Calculated properties

At the PET-OMat-S (machine-learned potential) level, Ni8BC3 in P422 (remark: doubtful: the cell and its end members may not have kept one structure) shows an E_mix (ref. Ni2B and Ni2C, both I4/mcm) of 13.06 meV/atom.
According to DFT-LDA, Ni4BC in I422 (remark: doubtful: it includes the strain energy of another functional's geometry) has an E_mix (ref. Ni2B and Ni2C, both I4/mcm) of -5.762 meV/atom.